First-principles data

1. monoclinic HfO₂, C–Li complex (C_O–Liᵢ), charge 0, spin 1/2, on the O site with 4 Hf at a mean 2.20 Å, about C1 symmetry, nucleus: Li with 4 O at 1.83 to 2.16 Å, 1 C at 2.09 Å and 2 Hf at 2.44 to 2.55 Å, part of the defect, 2.09 Å from the atom with the most spin: HSE06 contact hyperfine coupling to the lithium-7 nucleus -3.97 MHz, anisotropic ⁷Li hyperfine constant b (A∥ = a + 2b) 1.73 MHz, ⁷Li quadrupolar coupling constant C_Q 0.16 MHz, ∫(ρ↑ − ρ↓) dV over the atom's Voronoi cell -0.001 electrons, s contribution to the site's PAW-sphere spin magnetisation -0.001 electrons, spin-up minus spin-down p occupation in the atom's PAW sphere -0.001 electrons
2. β-Ga2O3 [C2/m], Ca on Ga's site next to Li on Ga's site, charge -2, spin 1/2, on the Ga site with 4 O at a mean 1.84 Å and the Ga site with 6 O at a mean 2.00 Å, about C1 symmetry, nucleus: Li with 4 O at 1.84 to 1.95 Å, part of the defect, 1.95 Å from the atom with the most spin: DD-PBE0 on HSE06 geometries contact hyperfine coupling to the lithium-7 nucleus -1.90 MHz, anisotropic ⁷Li hyperfine constant b (A∥ = a + 2b) 3.39 MHz, ⁷Li quadrupolar coupling constant C_Q -0.18 MHz, ∫(ρ↑ − ρ↓) dV over the atom's Voronoi cell 0.001 electrons
3. wurtzite AlN [P63mc], Li on Al's site next to S on N's site, charge 0, spin 1/2, about Cs symmetry, nucleus: Li with 3 N at 1.88 to 2.21 Å and 1 S at 2.17 Å, part of the defect, 2.21 Å from the atom with the most spin: r2SCAN on HSE06 geometries contact hyperfine coupling to the lithium-7 nucleus -6.47 MHz, anisotropic ⁷Li hyperfine constant b (A∥ = a + 2b) 3.16 MHz, ⁷Li quadrupolar coupling constant C_Q 0.42 MHz, ∫(ρ↑ − ρ↓) dV over the atom's Voronoi cell 0.026 electrons